Calculated properties

DD-PBE0 on HSE06 geometries run on C (Fd-3m), S on C's site next to Si on C's site, charge -1, spin 1/2, about Cs symmetry, nucleus: C with 3 C at 1.45 to 1.53 Å and 1 S at 1.72 Å, 2.98 Å from the atom with the most spin, mean of 2 alike finished: carbon-13 contact hyperfine coupling = 2.58 MHz, anisotropic ¹³C HFC A_aniso (A∥ = A_iso + 2A_aniso) = 1.92 MHz, net spin within the atom's Voronoi cell = 0.020 electrons
r²SCAN run on InP (F-43m), Se on P's site at the P core of the 90° Shockley partial, Burgers vector 1/6⟨112⟩, line along ⟨110⟩, glide plane (111), core structure: glide set, with the double-period reconstruction, one defect per 16.7 Å of line (remark: this method missed its lab check in Si; only the best place tried, as it's hardly bound or is repelled; includes the potential of a charged line, which depends on the cell) finished: binding energy to the dislocation in charge state +1 (positive = attractive) = -0.14 eV
harmonic transition-state theory on r²SCAN+rVV10//rev-vdW-DF2 run on cleavage of SiH2I2* into SiH2I* + I* on a tetragonal WSi2(112) slab terminated by Si and pre-covered by 9.6 CO per nm², lateral cell area: 1.24 nm² (remark: the same calculation in rev-vdW-DF2 missed its lab check on clean surfaces' barriers; the surface itself rearranges; the layer rearranges into a lower form than its reference; an adsorbed state may be short-lived; the layer has a lower arrangement that the search missed; the barrier may be too high, as the path starts above the reactants' lowest state; counts from the reactant's rearranged layer; the top may be too high, as its layer is in a higher form than the reactant's; the search may have missed a lower arrangement of the layer; may include a further rebuilding of the surface; the layer is metastable; only an estimate, as no saddle converged) finished: 200 °C forward rate constant, log10(k/s⁻¹) = -6.4, 300 °C forward rate constant, log10(k/s⁻¹) = -2.8, 400 °C forward rate constant, log10(k/s⁻¹) = -0.4, log₁₀(k_−1/s⁻¹), reverse step, per site with θ = 1 for each reacting adsorbate, T = 300 °C = -18.8
RPBE//rev-vdW-DF2 run on the reaction Ru(chd)(CO)3(g) + 4/3 O3(g) → Ru(s) + C6H6(g) + 3 CO2(g) + H2O(g), chd: 1,3-cyclohexadiene (remark: this method missed its lab check, putting depositions too far uphill) finished: electronic energy of reaction = -11.35 eV, reaction free energy ΔG(T = 200 °C, pi = 1 bar for each gas) = -12.89 eV, reaction free energy ΔG(T = 300 °C, pi = 1 bar for each gas) = -13.21 eV, reaction free energy ΔG(T = 400 °C, pi = 1 bar for each gas) = -13.53 eV
ωB97X-D3(BJ) run on gaseous Ru(CH2CHCHCH2)(C2H5)I(CO)2 finished: permanent dipole moment = 5.78 D
r²SCAN run on orthorhombic tantalum(V) nitride, substitutional Au on the Ta site (Au_Ta), 8f Wyckoff site, 6 N neighbours, mean distance 2.09 Å finished: Q_Bader(Au), q = 0 = 1.24 e, Q_Bader(Au), q = -2 = 0.84 e, Q_Bader(Au), q = -4 = 0.28 e
r²SCAN+rVV10 run on a 6-atom Ti cluster on monolayer MoSe2, lowest form found, unreacted with the surface (remark: this method missed its lab check; rests on an intact structure that is metastable against reacting with the surface) finished: Eb/n relative to isolated adatoms (positive = attractive) = 1.20 eV, E_detach (one atom to an isolated adatom) = 1.58 eV, formation energy per atom relative to the bulk metal = 1.71 eV, average binding energy per atom of the supported cluster, free-atom reference (positive = bound) = 3.16 eV, dissociation energy into adsorbed 4-atom and 2-atom clusters = 2.28 eV, dissociation energy into adsorbed 3-atom and 3-atom clusters = 1.09 eV
HSE06 run on quartz-type germania, H-F pair (H_i–F_O), charge +1, spin 1/2, about C1 symmetry, nucleus: F with 1 Ge at 1.72 Å, part of the defect, 3.08 Å from the atom with the most spin (remark: this charge is never the stable one; in a test radical the isotropic part was over 25% off the all-electron value) finished: principal fluorine-19 hyperfine coupling closest to zero = 4.40 MHz, middle-magnitude ¹⁹F HFC tensor principal component = 4.57 MHz, ¹⁹F hyperfine A-tensor eigenvalue with the largest absolute value = 8.39 MHz, AFC^core(¹⁹F) = 0.07 MHz
harmonic transition-state theory on RPBE//rev-vdW-DF2 run on CH3CH2I* → C2H5* + I* on Ir(111) at an hfac precoverage of 1.9 nm⁻², 1.61 nm² cell, hfac: hexafluoroacetylacetonate (remark: further bonds break past the saddle; the reactant is unbound in this method, so this means little) finished: 200 °C forward rate constant, log10(k/s⁻¹) = 11.6, 300 °C forward rate constant, log10(k/s⁻¹) = 11.7, 400 °C forward rate constant, log10(k/s⁻¹) = 11.9
transition-state theory on HSE06-D3(BJ)//r²SCAN+rVV10 with a ωB97M-V cluster correction run on Si(111), with one H on each top Si atom, etch step (*Si)3Si(CH3) + H2O(g) → (*Si)2Si(CH3)(OH) + *SiH (H2O breaking the Si-Si back bond), 1.15 nm² cell (remark: r2SCAN+rVV10 missed its lab check on barriers) finished: decadic logarithm of the barrier-crossing frequency per vacant site in s⁻¹ from the gas at 1 Torr and 25 °C = -32.3, decadic logarithm of the barrier-crossing frequency per vacant site in s⁻¹ from the gas at 1 Torr and 250 °C = -17.6, decadic logarithm of the barrier-crossing frequency per vacant site in s⁻¹ from the gas at 1 Torr and 600 °C = -9.7, log10(k/s⁻¹) for barrier crossing from the adsorbed state at 25 °C = -26.3
r²SCAN ΔSCF run on Ti3AlC(001)/m-HfO2(001)/Ti3AlC(001) stack, O atom (bonded to 2 Hf at 2.02 to 2.05 Å and 1 Y at 2.27 Å; bonded to the added Y; 4.8 Å into the monoclinic HfO2(001) from the electrode's outer plane) at Y on Hf's site (2.9 Å into the monoclinic HfO2(001) from the electrode's outer plane) in a stack (remark: atoms' shifts narrowly missed their lab check; one small model of the interface; the stack's own moments are left out; the shift's zero is unsure by a few tenths of an eV) finished: O 1s binding energy shift referenced to the average in defect-free monoclinic HfO2(001) at 3–5.5 Å from the metal = -0.54 eV
harmonic transition-state theory on RPBE//rev-vdW-DF2 run on bond-breaking step MoOCl3* → MoOCl2* + Cl* on chlorine-precovered molybdenum (110), 8.0 Cl nm⁻², lateral cell area: 1.12 nm² (remark: the layer rearranges into a higher form than its reference, and a lower one may exist; the barrier may be too high, as the path starts above the reactants' lowest state; may be too fast, as any rise to the separated fragments isn't counted; the reactant is unbound in this method, so this means little) finished: 200 °C forward rate constant, log10(k/s⁻¹) = 7.1, 300 °C forward rate constant, log10(k/s⁻¹) = 8.2, 400 °C forward rate constant, log10(k/s⁻¹) = 9.0